DFT results

r²SCAN+rVV10 gives LiInI2 in P63/mmc an average volume per atom of 33 Å³/atom.